Computed values

r2SCAN gives ZnIrTiSc (space group F-43m, cubic) an electrons per atom (filled shells, Zn 3d) of 9.9 and a band centre from the Fermi level (filled shells, Zn 3d) of -7.57 eV.
r2SCAN+rVV10 gives Bi2Cs3Cl9 (space group P-3m1, trigonal) an electrons per atom (filled shells, Cs 5p) of 6.0, a band centre from the valence band top (filled shells, Cs 5p) of -6.87 eV, an electrons per atom (filled shells, Bi 6s) of 1.9, a band centre from the valence band top (filled shells, Bi 6s) of -9.10 eV, an electrons per atom (filled shells, Bi 6p) of 1.9 and an electrons per atom (filled shells, Cl 3p) of 5.5.
r2SCAN+rVV10 gives Bi4SbS7 (space group Cm, monoclinic) an electrons per atom (filled shells, Bi 6s) of 2.0, a band centre from the Fermi level (filled shells, Bi 6s) of -11.57 eV, an electrons per atom (filled shells, Bi 6p) of 2.2, an electrons per atom (filled shells, Sb 5s) of 1.9, a band centre from the Fermi level (filled shells, Sb 5s) of -9.21 eV and an electrons per atom (filled shells, Sb 5p) of 2.4.
r2SCAN predicts that Sr2ZnSbO6 (space group I4/m) has an electrons per atom (filled shells, Zn 3d) of 9.9, a band centre from the Fermi level (filled shells, Zn 3d) of -4.50 eV, an electrons per atom (filled shells, Sb 5s) of 0.6, a band centre from the Fermi level (filled shells, Sb 5s) of -7.72 eV, an electrons per atom (filled shells, Sb 5p) of 1.0 and a band centre from the Fermi level (filled shells, Sb 5p) of -4.28 eV.
r2SCAN+rVV10 predicts that Ga2GeAt6 (space group R3, rhombohedral) has an electrons per atom (filled shells, Ge 4p) of 1.9, a band centre from the valence band top (filled shells, Ge 4p) of -3.04 eV, an electrons per atom (filled shells, At 6p) of 5.1 and a band centre from the valence band top (filled shells, At 6p) of -2.02 eV.
r2SCAN predicts that DyReB4 (space group Pbam) has an electrons per atom (filled shells, Dy 5d) of 2.1, a band centre from the Fermi level (filled shells, Dy 5d) of -4.38 eV, an electrons per atom (filled shells, Re 5d) of 5.7, a band centre from the Fermi level (filled shells, Re 5d) of -3.72 eV, an electrons per atom (filled shells, B 2p) of 2.5 and a band centre from the Fermi level (filled shells, B 2p) of -5.07 eV.
r2SCAN+rVV10 gives Cu2InGaTe4 (space group I-4) an electrons per atom (filled shells, Cu 3d) of 9.8, a band centre from the valence band top (filled shells, Cu 3d) of -2.35 eV, an electrons per atom (filled shells, In 5s) of 1.2, a band centre from the valence band top (filled shells, In 5s) of -6.50 eV, an electrons per atom (filled shells, In 5p) of 1.7 and an electrons per atom (filled shells, Ga 4s) of 1.2.
r2SCAN predicts that Np3S6H (space group Cmc2_1, orthorhombic) has an electrons per atom (filled shells, Np 6d) of 2.1, an electrons per atom (filled shells, Np 5f) of 4.0, a band centre from the Fermi level (filled shells, Np 5f) of -1.07 eV, an electrons per atom (filled shells, H 1s) of 0.5, a band centre from the Fermi level (filled shells, H 1s) of -6.37 eV and an electrons per atom (filled shells, S 3p) of 4.5.
r2SCAN gives GaPt15Mn4 (space group P4/mmm, tetragonal) an electrons per atom (filled shells, Ga 4p) of 2.2 and a band centre from the Fermi level (filled shells, Ga 4p) of -5.00 eV.
r2SCAN+U predicts that CrBa3O5 (space group I4/mcm, tetragonal) has an electrons per atom (filled shells, Ba 5p) of 5.9, a band centre from the valence band top (filled shells, Ba 5p) of -12.14 eV, an electrons per atom (filled shells, Cr 3d) of 4.0, a band centre from the valence band top (filled shells, Cr 3d) of -3.66 eV, an electrons per atom (filled shells, O 2p) of 5.1 and a band centre from the valence band top (filled shells, O 2p) of -3.10 eV.
r2SCAN gives InCu4Ho (space group F-43m, cubic) an electrons per atom (filled shells, In 5p) of 2.8 and a band centre from the Fermi level (filled shells, In 5p) of -2.87 eV.
r2SCAN predicts that Ti3PO (space group Cmcm, orthorhombic) has an electrons per atom (filled shells, Ti 3d) of 2.9, a band centre from the Fermi level (filled shells, Ti 3d) of -2.32 eV, an electrons per atom (filled shells, P 3p) of 3.8, a band centre from the Fermi level (filled shells, P 3p) of -4.74 eV, an electrons per atom (filled shells, O 2p) of 4.9 and a band centre from the Fermi level (filled shells, O 2p) of -7.55 eV.